Calculated properties

[DFT-LDA] Ti2AlC MAX phase [P63/mmc, hexagonal]: N(E) within ~0.4 eV of EF = 0.403 states/eV per atom
[HSE06 hybrid DFT] monoclinic Sc4Sb2AsTe [P2/m, monoclinic], Ti-for-Sc substitution (next to 2 As, 3 Sb and 1 Te), 1 in 16: N(E) within ~0.4 eV of EF = 0.252 states/eV per atom, electron spin polarization in an energy window around EF = -0.71 %, M_tot per cell = 1.525 μB, largest single-site spin moment (m_max) = 1.411 μB
[r²SCAN+SOC] tetragonal Sc3Ru2Ni [P4/mmm, tetragonal]: N(E) within ~0.4 eV of EF = 0.516 states/eV per atom
[vdW-DF2] Ag2Cu3 [P42/m], neutral Ag vacancy, 30-atom cell: N(E) within ~0.4 eV of EF = 0.279 states/eV per atom
[v2-sregTM] tetragonal Fe2CoPt3 [P4/mmm, tetragonal], Ni-for-Fe substitution (site 2 of 2), 12.5% Ni: N(E) within ~0.4 eV of EF = 0.785 states/eV per atom, electron spin polarization in an energy window around EF = -50.05 %, M_tot per cell = 34.07 μB, largest single-site spin moment (m_max) = 3.203 μB
[r2SCAN meta-GGA] orthorhombic InGa2N2As [Imm2, orthorhombic], neutral Ga vacancy (next to 4 N), 30-atom cell: N(E) within ~0.4 eV of EF = 0.158 states/eV per atom
[r2SCAN meta-GGA] tetragonal TiTaRu6 [P4/mmm, tetragonal], neutral Ru-on-Ta antisite, 32-atom cell: N(E) within ~0.4 eV of EF = 1.081 states/eV per atom
[r2SCAN meta-GGA] tetragonal RhHg2 [P4/mmm, tetragonal], neutral Hg vacancy, 24-atom cell: N(E) within ~0.4 eV of EF = 0.477 states/eV per atom
[DFT (PBEsol)] hexagonal BaNi2Al9 [P6/mmm, hexagonal], Ag-for-Ni substitution, 1 in 4: N(E) within ~0.4 eV of EF = 0.372 states/eV per atom
[r²SCAN-L] cubic Zr3V3C [Fd-3m, cubic], N-for-C substitution, 1 in 4: N(E) within ~0.4 eV of EF = 1.279 states/eV per atom
[AM05] B2 VRu [Pm-3m], Ca substituting for V, 25% Ca: N(E) within ~0.4 eV of EF = 0.993 states/eV per atom
[HSE06 hybrid DFT] monoclinic Zr4Nb2C3N3 [C2/m, monoclinic], neutral C vacancy (site 2 of 2), 36-atom cell: N(E) within ~0.4 eV of EF = 0.239 states/eV per atom
[OFR2] cubic NiGaSn [F-43m, cubic], neutral O interstitial defect, 24-atom cell: N(E) within ~0.4 eV of EF = 0.417 states/eV per atom
[mBEEF] HfZrNi4Cu6 [Immm]: N(E) within ~0.4 eV of EF = 0.550 states/eV per atom
[DFT (PBEsol)] Si8CGe7 [Cm]: N(E) within ~0.4 eV of EF = 0.093 states/eV per atom
[HSE06 hybrid DFT] cubic ZrCu4Al [F-43m, cubic], Cd-for-Al substitution, 25% Cd: N(E) within ~0.4 eV of EF = 0.379 states/eV per atom